With r2SCAN meta-GGA, we obtain for AgCuAl2S4 (I-42m) a refractive index for light polarized perpendicular to the c axis of 2.349 and an index of refraction for c-polarized light of 2.441.
Calculations on hexagonal TaS2 (P63/mmc) with r2SCAN meta-GGA yield a paramagnetic Curie–Weiss temperature of 158 K.
Calculations on La7Pt2Ag2 (Imm2) with r2SCAN meta-GGA yield a principal component of the electric field gradient at the platinum site of 25.8 ×10²¹ V/m² and an electric field gradient asymmetry η at the platinum nucleus of 0.25.
With r2SCAN meta-GGA, we obtain for tetragonal Ce2IrIn8 (P4/mmm) a spectral width of the indefinite-permittivity range of 0.00 eV.
With r2SCAN meta-GGA, we obtain for the 197Au Mössbauer spectrum of tetragonal Sc3RuAu2 (P4/mmm) a ΔEQ(Au) of -0.84 mm/s, a principal component of the electric field gradient at the gold site of -7.95 ×10²¹ V/m² and an electric field gradient asymmetry η at the gold nucleus of 0.00.
With r2SCAN+rVV10, we obtain for Ag2MnGeTe4 (I-42m) a root-mean-square displacement of tellurium along the c axis at 298 K of 0.135 Å and a root mean square atomic displacement (Te, ⊥ c, 298 K) of 0.146 Å.
With r2SCAN with HSE06 band edges, we obtain for V on La's site in La2O2Se (P-3m1) an emission FWHM at room temperature for hole capture in charge state 0 of 0.62 eV.
Calculations on monoclinic PrTaO4 (P21/c) with r2SCAN meta-GGA yield a hole–LO-phonon Fröhlich coupling αh of 4.76 and an Eb (hole polaron) of 356 meV.
Calculations on monoclinic AuAlSn (C2/m) with r2SCAN meta-GGA yield a principal component of the electric field gradient at the gold site of -10.2 ×10²¹ V/m², an electric field gradient asymmetry η at the gold nucleus of 0.50, an absolute value of the nuclear quadrupole coupling constant of gold of 135 MHz and a highest ν_NQR(Au) of 70.3 MHz.
With G₀W₀@HSE06, we obtain for monoclinic KCu4AsS4 (P21) (geometry: r2SCAN) a calculated energy band gap of 2.64 eV.
With r2SCAN + spin-orbit coupling, we obtain for monoclinic V2Cr2C3 (C2/m) a magnetocrystalline anisotropy energy per unit volume of 0.054 MJ/m³ and a magnetocrystalline energy of 0.011 meV per magnetic atom.
With r2SCAN meta-GGA, we obtain for trigonal ZnRhTeO6 (P-31c) a Dsw of 343 meV Å² and an exchange stiffness A of 1.4 pJ/m.
Calculations on monoclinic NaHf2VF11 (C2/m) with r2SCAN + spin-orbit coupling yield an orbital moment of V with magnetisation in the [0.06 0 1] direction of -0.034 Bohr magnetons.
Calculations on tetragonal TiFe2Zn (P4/mmm) with r2SCAN + spin-orbit coupling yield a local orbital moment on Ti for spin quantisation along the c axis of -0.021 Bohr magnetons, a local orbital moment on Fe for spin quantisation along the c axis of 0.052 Bohr magnetons and a Fe orbital moment for magnetization along the a axis of 0.047 Bohr magnetons.
Calculations on orthorhombic Ca2CoNi2 (Immm) with r2SCAN + spin-orbit coupling yield a magnetocrystalline anisotropy energy per unit volume of 0.020 MJ/m³ and a magnetocrystalline energy of 0.012 meV per magnetic atom.
With r2SCAN + spin-orbit coupling, we obtain for tetragonal Ba2Sc2O5 (P4/mmm) a thermoelectric power of the undoped crystal at 900 K of -476 μV/K.
Calculations on triclinic IrN2Cl4 (P-1) with r2SCAN+rVV10 yield a calculated band gap with SOC of 0.05 eV.
With DD-RSH-CAM, we obtain for a tellurium vacancy defect in monoclinic Cu2MgSiTe3S (Cm) (Wyckoff position 2a (0.63, 0, 0.2)) (remark: further charges may be stable) a charge-state transition level (2+/1+) referenced to the VBM of 0.31 eV, a charge-state transition level (2+/1+) under the CBM of 1.66 eV, a charge-state transition level (1+/0) referenced to the VBM of 0.41 eV and a charge-state transition level (1+/0) under the CBM of 1.56 eV.
With r2SCAN with HSE06 band edges, we obtain for a praseodymium interstitial in tetragonal NaPrO2 (I41/amd) (in the growth limit that most favours this defect) (remark: further charges may be stable) a formation energy ΔEf with the Fermi level at the center of the bandgap of -0.64 eV.
With r2SCAN with HSE06 band edges, we obtain for chlorine incorporated on the oxygen sublattice in foordite SnNb2O6 (8f site at (0.07, 0.08, 0.59), most favorable growth conditions for the defect) (remark: further charges may be stable) a charge-state +1 formation energy (EF at the VB maximum) of -0.15 eV and a charge-state 0 formation energy (EF at the VB maximum) of 1.99 eV.
Calculations on orthorhombic YHfCo2Zn (Imm2) with r2SCAN meta-GGA yield a maximum magnon velocity of 26 km s⁻¹.
With r2SCAN meta-GGA, we obtain for monoclinic YScZr (C2/m) a principal component of the electric field gradient at the yttrium site of -5.37 ×10²¹ V/m², an electric field gradient asymmetry η at the yttrium nucleus of 0.18, a principal component of the electric field gradient at the scandium site of 0.53 ×10²¹ V/m², an electric field gradient asymmetry η at the scandium nucleus of 0.81, an absolute value of the nuclear quadrupole coupling constant of scandium of 2.81 MHz and a highest ν_NQR(Sc) of 0.560 MHz.
With r2SCAN + spin-orbit coupling, we obtain for 3R-Lu2CCl2 (remark: The undoped crystal's own electrons and holes change the coefficient by 10 μV/K or more up to 10¹⁹ per cm³ at 900 K, and the second set's often at heavier doping and lower temperature too. Those values hang on the gap, and on giving electrons and holes the same relaxation time. r2SCAN usually makes a gap too narrow. HSE06 gives these bands a gap of 1.68 eV) a Sc (undoped, 600 K) of 23 μV/K and a Sc (undoped, 900 K) of -35 μV/K.
With r2SCAN+rVV10, we obtain for hexagonal Ca6NiAs2 (P-62m) a magnetization M of 0.00 μ_B/atom.
With r2SCAN+U, we obtain for orthorhombic VWO4 (Cmcm) an E_hull of 0.0 meV atom⁻¹ and a mass per unit volume of 7.58 g/cm3.
Calculations on the 193Ir Mössbauer spectrum of IrGaB (Cmcm) with r2SCAN meta-GGA yield a ΔEQ(Ir) of -2.54 mm/s, a principal component of the electric field gradient at the iridium site of -16.1 ×10²¹ V/m² and an electric field gradient asymmetry η at the iridium nucleus of 0.36.
Calculations on a titanium vacancy defect in titanite (CaTiSiO5) (C2/c) with HSE06 hybrid DFT yield a charge-state transition level (4+/3+) referenced to the VBM of 0.82 eV and a charge-state transition level (3+/2+) referenced to the VBM of 1.49 eV.
Calculations on an interstitial hydrogen atom in cubic Ba4O3 (P-43m) with r2SCAN+rVV10 with HSE06 band edges yield a charge-state transition level (1+/0) referenced to the VBM of 0.27 eV, a charge-state transition level (1+/0) under the CBM of 0.18 eV, a charge-state transition level (0/1−) referenced to the VBM of 0.27 eV and a charge-state transition level (0/1−) under the CBM of 0.18 eV.
Calculations on Ca (111) on top of Zr-terminated aluminium diboride-type ZrB2 (0001) with r2SCAN+rVV10 yield an interfacial distance of 3.05 Å.
With r2SCAN+rVV10, we obtain for orthorhombic Ba3Cu (Cmcm) a ρ × λ (worst axis) of 101 ×10⁻¹⁶ Ω m².
Calculations on W2CoPt (I4/mmm) with r2SCAN + spin-orbit coupling yield a local orbital moment on Co for spin quantisation along the c axis of 0.020 Bohr magnetons.
Calculations on the Er2Pt/SiGe (001) metal-semiconductor junction with r2SCAN with HSE06 band edges (remark: this method failed its lab check; 4f levels left out) yield an n-type SBH of 0.23 eV.